Relaxed structures from a DFT study of As on Ga's site at the As core of the Frank partial of vacancy type in GaAs (F-43m)

They can include metastable forms and reference structures, such as a clean host or a free molecule. Learned potentials proposed many of the starting structures, and made any amorphous part.

The defect in the dipole's cell (As309Ga307), relaxed in r2SCAN:
616
Lattice="21.3215 -21.2769 -1.8854 20.0624 21.2769 1.9412 0 0 16.0337" pbc="T T T"
Ga 26.287 -11.021 0.033
As 26.289 -8.566 0.034
Ga 28.537 -7.6 0.01
As 33.069 -7.434 0.035
Ga 7.861 -6.693 0.045
As 28.509 -5.194 0.023
Ga 24.004 -4.538 0.041
As 7.907 -4.233 0.043
Ga 30.554 -3.872 0.036
Ga 10.282 -3.734 -0.043
Ga 3.352 -2.973 0.031
As 24.095 -2.105 0.038
Ga 29.537 -1.693 0.036
Ga 26.358 -1.222 0.022
As 3.492 -0.483 0.047
As 37.715 -0.354 0.05
As 19.113 -18.343 0.091
Ga 21.502 -17.58 0.094
As 21.591 -15.117 0.072
Ga 23.949 -14.336 0.06
Ga 16.95 -14.105 0.076
As 23.973 -11.871 0.05
As 17.004 -11.64 0.069
Ga 19.35 -10.95 0.064
Ga 12.432 -10.421 0.075
As 19.379 -8.5 0.061
As 12.448 -7.968 0.085
Ga 21.701 -7.753 0.052
Ga 14.814 -7.4 0.056
Ga 35.276 -6.253 0.053
As 21.705 -5.308 0.052
As 14.844 -4.968 0.057
Ga 17.189 -4.331 0.063
As 35.282 -3.729 0.051
Ga 37.641 -2.849 0.056
As 17.235 -1.912 0.088
Ga 19.551 -1.174 0.066
Ga 12.699 -0.586 0.102
As 12.569 1.751 0.825
Ga 9.464 7.63 1.815
As 14.099 7.671 1.925
As 9.526 10.079 1.887
Ga 11.687 11.358 1.917
Ga 29.683 -10.589 2.03
As 29.757 -8.131 2.039
Ga 25.148 -7.756 2.042
Ga 31.893 -6.767 2.045
As 25.148 -5.306 2.042
Ga 27.407 -4.377 2.028
As 31.888 -4.259 2.042
As 4.473 -3.882 2.035
Ga 34.057 -2.929 2.049
As 27.723 -1.947 2.03
Ga 22.986 -1.246 2.046
As 34.07 -0.304 2.042
Ga 4.796 0.317 2.02
Ga 31.876 0.991 2.031
As 22.981 1.18 2.044
Ga 25.29 1.952 2.032
As 5.013 2.823 2.002
As 32.16 3.472 2.022
Ga 7.416 3.71 1.975
Ga 34.545 4.026 2.024
As 25.298 4.357 2.023
As 18.533 4.52 2.046
Ga 27.644 4.918 2.021
Ga 20.82 5.297 2.027
As 7.347 6.265 1.966
As 34.656 6.512 2.012
As 27.725 7.349 2.005
As 20.841 7.735 1.994
Ga 30.104 7.848 2.008
Ga 23.155 8.467 1.998
Ga 16.342 8.589 1.966
As 30.126 10.303 1.999
As 23.181 10.908 1.983
As 16.309 11.032 1.951
Ga 25.522 11.578 1.989
Ga 18.613 11.865 1.966
As 25.555 14.022 1.979
As 18.636 14.321 1.956
Ga 20.975 15.097 1.967
As 21.043 17.558 1.96
As 22.695 -18.406 2.1
Ga 17.944 -17.493 2.094
As 25.125 -15.144 2.069
As 18.068 -15.014 2.08
Ga 20.43 -14.278 2.077
Ga 27.452 -14.241 2.055
As 20.483 -11.815 2.067
As 27.468 -11.747 2.054
As 13.55 -11.347 2.07
Ga 22.818 -11.043 2.057
Ga 15.901 -10.723 2.072
As 22.841 -8.584 2.053
As 15.923 -8.272 2.072
As 8.961 -7.597 2.059
Ga 18.269 -7.624 2.065
Ga 11.311 -6.996 2.064
As 18.291 -5.187 2.069
As 11.33 -4.516 2.071
Ga 20.604 -4.453 2.058
Ga 13.734 -4.12 2.061
Ga 6.86 -3.283 2.064
As 20.68 -2.017 2.06
As 13.696 -1.723 2.077
Ga 16.075 -1.075 2.079
As 7.101 -0.8 2.062
Ga 38.954 0.455 2.053
As 16.24 1.317 2.085
Ga 18.509 2.091 2.06
Ga 13.986 5.276 2.133
As 11.565 4.794 2.518
As 12.728 1.508 3.362
As 10.858 6.915 3.666
Ga 12.907 8.299 3.908
As 12.895 10.729 3.925
As 15.15 14.255 3.945
As 17.504 17.599 3.95
As 12.453 -7.955 4.045
Ga 28.509 -7.564 4.035
As 33.075 -7.457 4.044
As 28.493 -5.169 4.042
Ga 24.006 -4.537 4.047
Ga 30.551 -3.869 4.044
Ga 3.35 -2.969 4.032
Ga 29.536 -1.69 4.018
Ga 26.361 -1.225 4.044
As 3.5 -0.482 4.005
Ga 1.163 0.398 3.999
As 30.536 0.501 4.04
Ga 35.363 0.515 4.038
As 26.394 1.154 4.045
Ga 21.851 2.017 4.049
Ga 15.022 2.116 4.019
As 8.553 2.624 4.009
As 35.623 3.045 4.032
Ga 3.773 3.65 3.985
As 28.737 4.113 4.044
As 21.91 4.449 4.039
Ga 31.126 4.471 4.039
Ga 24.217 5.186 4.044
Ga 17.428 5.344 4.048
As 31.214 6.927 4.018
Ga 33.578 7.471 4.019
As 24.269 7.614 4.003
As 17.437 7.777 3.989
Ga 26.61 8.261 3.989
Ga 19.732 8.578 4
As 26.641 10.693 3.989
As 19.743 11.025 3.977
Ga 29.017 11.224 4.002
Ga 15.135 11.778 3.954
Ga 22.067 11.778 3.985
As 22.106 14.232 3.975
Ga 24.456 14.928 3.984
Ga 17.468 15.13 3.958
Ga 19.872 18.398 3.959
As 19.972 20.875 3.951
As 19.116 -18.345 4.101
Ga 21.505 -17.584 4.105
As 21.586 -15.12 4.086
Ga 23.941 -14.342 4.075
Ga 16.949 -14.111 4.082
As 23.963 -11.874 4.065
As 17.004 -11.646 4.073
Ga 19.349 -10.952 4.071
Ga 26.27 -11.017 4.056
Ga 12.44 -10.408 4.06
As 26.277 -8.56 4.053
As 19.38 -8.502 4.067
Ga 21.702 -7.754 4.059
Ga 14.814 -7.376 4.082
Ga 7.862 -6.676 4.069
Ga 35.277 -6.26 4.059
As 21.708 -5.309 4.059
As 14.836 -4.938 4.09
Ga 17.186 -4.325 4.074
As 7.906 -4.21 4.084
As 35.282 -3.733 4.05
Ga 37.64 -2.85 4.064
As 24.096 -2.105 4.052
As 17.238 -1.906 4.065
Ga 19.551 -1.166 4.055
Ga 12.701 -0.772 4.131
As 37.714 -0.354 4.055
Ga 8.259 0.111 4.122
As 19.55 1.263 4.09
As 15.167 4.509 4.087
Ga 10.267 -3.658 4.166
Ga 11.025 3.116 4.223
As 10.35 -1.236 4.803
Ga 28.611 1.824 4.8
Ga 9.563 7.338 5.789
As 9.6 9.89 5.835
As 7.353 6.154 5.898
As 13.995 7.53 5.941
Ga 11.687 11.322 5.928
Ga 27.503 -14.307 6.047
As 27.49 -11.795 6.037
Ga 29.717 -10.655 5.958
As 29.773 -8.176 6.005
Ga 31.891 -6.771 6.039
Ga 27.402 -4.363 6.047
As 31.888 -4.258 6.046
As 4.47 -3.858 6.043
As 27.74 -1.938 6.046
Ga 4.671 0.338 6.031
Ga 31.935 0.87 6.041
Ga 25.217 1.912 6.04
As 4.959 2.82 5.999
As 32.158 3.407 6.031
Ga 7.385 3.595 6.002
Ga 34.531 4.016 6.035
As 25.34 4.339 6.03
Ga 27.671 5.054 6.026
Ga 20.804 5.288 6.044
As 34.654 6.503 6.025
As 27.712 7.45 6.014
As 20.855 7.73 6
Ga 30.109 7.87 6.017
Ga 16.25 8.516 5.983
Ga 23.167 8.472 6.005
As 30.136 10.321 6.01
As 23.186 10.912 5.991
As 16.283 10.98 5.964
Ga 25.531 11.568 5.999
Ga 18.591 11.84 5.977
As 25.56 14.019 5.993
As 18.626 14.304 5.966
Ga 20.967 15.089 5.975
As 21.04 17.553 5.965
As 22.7 -18.407 6.115
Ga 17.944 -17.492 6.103
As 25.144 -15.146 6.076
As 18.064 -15.013 6.09
Ga 20.423 -14.278 6.087
As 20.478 -11.814 6.077
As 13.542 -11.328 6.075
Ga 22.811 -11.041 6.067
Ga 15.901 -10.735 6.077
As 22.838 -8.581 6.064
As 15.926 -8.29 6.073
Ga 25.14 -7.742 6.052
As 8.977 -7.596 6.069
Ga 18.268 -7.629 6.073
Ga 11.36 -7.104 6.072
As 25.144 -5.295 6.054
As 18.288 -5.194 6.074
As 11.411 -4.674 6.074
Ga 20.6 -4.459 6.064
Ga 13.744 -4.011 6.095
Ga 6.835 -3.174 6.065
Ga 34.073 -2.947 6.056
As 20.654 -2.025 6.066
As 13.849 -1.565 6.137
Ga 22.965 -1.256 6.054
Ga 16.198 -1.029 6.086
As 6.929 -0.639 6.067
As 34.13 -0.336 6.05
Ga 38.964 0.452 6.062
As 22.937 1.169 6.05
As 16.042 1.373 6.129
Ga 18.377 2.109 6.079
As 18.503 4.534 6.073
Ga 13.894 5.08 6.072
As 12.1 3.44 6.371
As 10.379 -1.192 7.333
Ga 28.611 1.826 7.273
As 10.708 6.872 7.848
Ga 12.832 8.209 7.938
As 12.876 10.671 7.936
Ga 26.283 -11.019 8.036
As 26.286 -8.564 8.044
Ga 28.533 -7.597 8.019
As 33.07 -7.445 8.049
As 28.507 -5.192 8.036
As 7.915 -4.178 8.049
Ga 30.553 -3.871 8.049
Ga 10.277 -3.625 7.971
Ga 3.355 -2.959 8.048
Ga 26.357 -1.22 8.04
Ga 8.336 0.214 7.959
Ga 1.169 0.398 8.038
As 30.534 0.501 8.039
As 26.394 1.158 8.035
As 8.587 2.827 8.044
As 35.625 3.041 8.039
Ga 3.778 3.653 8.006
As 28.737 4.119 8.013
As 21.92 4.448 8.042
Ga 31.127 4.472 8.019
Ga 24.224 5.186 8.017
As 31.215 6.928 8.018
Ga 33.575 7.484 8.023
As 24.269 7.615 8.015
As 17.446 7.779 7.984
Ga 26.61 8.262 8.035
Ga 19.74 8.58 7.993
As 26.64 10.694 8.014
As 19.749 11.028 7.982
Ga 29.014 11.227 8.014
Ga 15.112 11.76 7.959
Ga 22.073 11.786 7.991
As 15.143 14.246 7.953
As 22.111 14.241 7.982
Ga 24.461 14.948 7.988
Ga 17.464 15.127 7.966
As 17.506 17.599 7.957
Ga 19.878 18.401 7.968
As 19.998 20.879 7.96
As 19.116 -18.344 8.11
Ga 21.505 -17.581 8.114
As 21.588 -15.118 8.089
Ga 23.946 -14.339 8.078
Ga 16.95 -14.106 8.094
As 23.971 -11.873 8.065
As 17.004 -11.641 8.085
Ga 19.349 -10.95 8.081
Ga 12.434 -10.418 8.09
As 19.379 -8.5 8.078
As 12.451 -7.964 8.097
Ga 21.699 -7.752 8.069
Ga 14.817 -7.395 8.072
Ga 7.865 -6.651 8.06
Ga 35.276 -6.258 8.069
As 21.704 -5.307 8.069
As 14.846 -4.962 8.071
Ga 24.002 -4.535 8.059
Ga 17.191 -4.328 8.08
As 35.283 -3.732 8.068
Ga 37.642 -2.851 8.074
As 24.093 -2.103 8.057
As 17.24 -1.909 8.103
Ga 29.536 -1.692 8.05
Ga 19.554 -1.172 8.084
Ga 12.697 -0.592 8.107
As 3.506 -0.474 8.064
As 37.718 -0.355 8.069
Ga 35.366 0.513 8.063
As 19.559 1.258 8.052
Ga 21.857 2.015 8.055
As 15.102 4.525 8.12
Ga 17.38 5.348 8.081
Ga 14.942 2.121 8.232
Ga 10.737 4.362 8.162
As 12.587 1.737 8.894
Ga 9.476 7.58 9.808
As 14.093 7.661 9.943
As 9.535 10.041 9.893
Ga 11.687 11.343 9.929
Ga 27.455 -14.243 10.035
As 27.468 -11.75 10.045
Ga 29.682 -10.589 10.02
As 29.757 -8.132 10.042
Ga 27.406 -4.376 10.042
As 4.506 -3.842 10.05
As 27.723 -1.947 10.046
Ga 4.821 0.319 10.045
Ga 31.876 0.99 10.047
Ga 25.29 1.952 10.05
As 4.978 2.819 10.03
As 32.161 3.471 10.038
Ga 7.388 3.605 10.047
Ga 34.546 4.025 10.04
As 25.298 4.358 10.041
Ga 27.645 4.918 10.038
Ga 20.822 5.301 10.043
As 7.364 6.192 9.958
As 34.657 6.51 10.028
As 27.726 7.35 10.022
As 20.845 7.74 10.01
Ga 30.106 7.848 10.025
Ga 23.159 8.474 10.014
Ga 16.339 8.585 9.981
As 30.129 10.302 10.016
As 23.188 10.918 10
As 16.309 11.028 9.968
Ga 25.528 11.594 10.006
Ga 18.614 11.865 9.982
As 25.563 14.043 9.995
As 18.639 14.321 9.973
Ga 20.978 15.101 9.984
As 21.047 17.562 9.977
As 22.698 -18.405 10.124
Ga 17.944 -17.493 10.111
As 25.127 -15.144 10.085
As 18.069 -15.014 10.097
Ga 20.43 -14.279 10.095
As 20.483 -11.815 10.084
As 13.552 -11.35 10.082
Ga 22.818 -11.043 10.073
Ga 15.902 -10.723 10.088
As 22.841 -8.584 10.069
As 15.924 -8.272 10.087
Ga 25.148 -7.756 10.054
As 8.963 -7.591 10.064
Ga 18.27 -7.624 10.082
Ga 11.312 -6.988 10.069
Ga 31.893 -6.767 10.054
As 25.147 -5.306 10.057
As 18.291 -5.187 10.086
As 11.33 -4.506 10.062
Ga 20.604 -4.453 10.076
As 31.887 -4.259 10.055
Ga 13.735 -4.119 10.077
Ga 6.893 -3.175 10.052
Ga 34.058 -2.93 10.064
As 20.679 -2.016 10.08
As 13.703 -1.723 10.084
Ga 22.985 -1.246 10.066
Ga 16.079 -1.074 10.095
As 7.178 -0.657 10.052
As 34.07 -0.305 10.058
Ga 38.962 0.454 10.072
As 22.982 1.18 10.061
As 16.246 1.318 10.107
Ga 18.514 2.094 10.077
As 18.534 4.523 10.061
Ga 13.987 5.268 10.148
As 11.565 4.75 10.565
As 12.734 1.501 11.418
As 10.853 6.899 11.685
Ga 12.903 8.291 11.927
As 12.893 10.724 11.941
As 12.454 -7.964 12.047
Ga 28.511 -7.567 12.043
Ga 3.359 -2.966 12.047
Ga 29.536 -1.692 12.035
As 3.529 -0.479 12.037
Ga 1.18 0.398 12.023
Ga 15.033 2.116 12.044
As 35.623 3.045 12.049
Ga 3.774 3.65 12.026
As 31.215 6.926 12.035
Ga 33.579 7.469 12.034
As 24.27 7.616 12.019
As 17.44 7.78 12.005
Ga 26.611 8.264 12.004
Ga 19.735 8.584 12.015
As 26.642 10.697 12.003
As 19.749 11.033 11.993
Ga 29.018 11.228 12.014
Ga 15.134 11.777 11.97
Ga 22.075 11.791 12.001
As 22.121 14.249 11.99
As 15.151 14.254 11.961
Ga 24.474 14.959 12.001
Ga 17.469 15.131 11.974
As 17.507 17.6 11.967
Ga 19.876 18.399 11.976
As 19.984 20.876 11.973
As 19.115 -18.344 12.119
Ga 21.504 -17.584 12.125
As 21.589 -15.119 12.102
Ga 23.947 -14.341 12.093
Ga 16.949 -14.111 12.099
As 23.966 -11.874 12.08
As 17.005 -11.646 12.09
Ga 19.35 -10.952 12.088
Ga 26.275 -11.021 12.059
Ga 12.441 -10.414 12.07
As 26.28 -8.564 12.062
As 19.381 -8.502 12.085
Ga 21.703 -7.755 12.076
Ga 14.814 -7.38 12.097
As 33.074 -7.447 12.057
Ga 7.859 -6.682 12.069
Ga 35.278 -6.255 12.073
As 21.709 -5.31 12.076
As 28.494 -5.171 12.054
As 14.836 -4.942 12.105
Ga 24.008 -4.54 12.065
Ga 17.185 -4.327 12.091
As 7.903 -4.214 12.061
Ga 30.552 -3.87 12.058
As 35.283 -3.73 12.066
Ga 37.641 -2.849 12.08
As 24.097 -2.108 12.069
As 17.231 -1.907 12.086
Ga 19.547 -1.167 12.075
Ga 26.362 -1.227 12.062
Ga 12.705 -0.793 12.14
As 37.715 -0.353 12.071
As 30.535 0.5 12.056
Ga 35.364 0.515 12.054
As 26.394 1.152 12.063
As 19.553 1.263 12.107
Ga 21.852 2.017 12.066
As 8.557 2.627 12.097
As 28.737 4.112 12.06
As 15.166 4.51 12.107
As 21.909 4.45 12.055
Ga 31.126 4.47 12.055
Ga 24.216 5.187 12.061
Ga 17.428 5.346 12.063
Ga 10.269 -3.693 12.159
Ga 8.27 0.116 12.178
Ga 11.035 3.109 12.306
As 10.349 -1.28 12.788
Ga 28.611 1.823 12.817
Ga 9.55 7.386 13.793
As 9.591 9.925 13.84
As 7.337 6.226 13.894
Ga 11.687 11.336 13.938
Ga 29.715 -10.638 13.976
As 29.771 -8.163 14.021
As 5 2.831 14.031
As 32.157 3.407 14.047
As 25.339 4.338 14.046
Ga 27.67 5.053 14.042
As 34.654 6.503 14.042
As 27.711 7.448 14.029
As 14.004 7.544 13.96
As 20.854 7.729 14.016
Ga 30.107 7.868 14.031
Ga 16.257 8.524 13.999
Ga 23.166 8.471 14.021
As 30.135 10.319 14.022
As 23.185 10.911 14.007
As 16.287 10.987 13.98
Ga 25.529 11.566 14.013
Ga 18.594 11.844 13.992
As 25.558 14.018 14.006
As 18.629 14.308 13.981
Ga 20.971 15.093 13.989
As 21.047 17.557 13.982
As 22.704 -18.405 14.133
Ga 17.942 -17.491 14.119
As 25.149 -15.146 14.094
As 18.065 -15.012 14.107
Ga 20.426 -14.278 14.103
Ga 27.499 -14.275 14.067
As 20.481 -11.813 14.094
As 27.487 -11.773 14.054
As 13.54 -11.328 14.092
Ga 22.816 -11.04 14.084
Ga 15.9 -10.736 14.094
As 22.841 -8.581 14.081
As 15.925 -8.291 14.09
Ga 25.147 -7.751 14.069
As 8.973 -7.607 14.076
Ga 18.268 -7.63 14.09
Ga 11.361 -7.138 14.079
Ga 31.891 -6.766 14.056
As 25.148 -5.302 14.07
As 18.288 -5.195 14.091
As 11.413 -4.716 14.068
Ga 20.6 -4.46 14.081
Ga 27.406 -4.369 14.063
As 31.887 -4.254 14.063
Ga 13.74 -4.03 14.112
As 4.452 -3.887 14.06
Ga 6.828 -3.286 14.072
Ga 34.073 -2.945 14.072
As 20.653 -2.026 14.084
As 27.742 -1.942 14.063
Ga 22.965 -1.258 14.071
Ga 16.184 -1.035 14.109
As 6.92 -0.763 14.082
As 34.13 -0.335 14.066
Ga 4.684 0.347 14.078
Ga 38.964 0.453 14.077
Ga 31.935 0.87 14.057
As 22.937 1.168 14.067
As 16.046 1.368 14.147
Ga 25.217 1.911 14.056
Ga 18.38 2.106 14.095
Ga 7.419 3.705 14.07
Ga 34.531 4.017 14.052
As 18.5 4.533 14.089
Ga 13.903 5.096 14.094
Ga 20.801 5.287 14.06
As 13.828 -1.582 14.159
As 12.08 3.52 14.449
As 10.389 -1.331 15.311
Ga 28.611 1.825 15.29
As 10.709 7.023 15.864
As 8.328 0.076 15.981
Ga 3.788 3.648 16.026
As 28.736 4.119 16.03
Ga 31.126 4.472 16.036
Ga 24.221 5.184 16.032
As 31.214 6.929 16.035
Ga 33.574 7.485 16.04
As 24.266 7.612 16.03
As 17.446 7.777 16.001
Ga 12.859 8.263 15.953
Ga 19.738 8.576 16.01
As 12.883 10.709 15.952
As 26.636 10.687 16.029
As 19.745 11.024 15.999
Ga 29.01 11.219 16.026
Ga 15.121 11.777 15.975
Ga 22.068 11.777 16.008
As 22.101 14.23 15.998
As 15.146 14.258 15.969
Ga 24.449 14.922 16.006
Ga 17.467 15.132 15.981
As 17.508 17.603 15.973
Ga 19.88 18.402 15.983
As 19.999 20.879 15.975
Ga 1.158 0.401 16.053
As 30.534 0.501 16.056
Ga 35.364 0.513 16.079
As 26.394 1.157 16.051
As 19.559 1.256 16.069
Ga 21.856 2.014 16.072
As 35.623 3.042 16.056
As 8.701 3.107 16.054
As 21.917 4.446 16.057
As 15.104 4.525 16.142
Ga 10.676 4.588 16.145
Ga 17.38 5.346 16.101
Ga 26.607 8.257 16.05
Ga 14.938 2.118 16.24
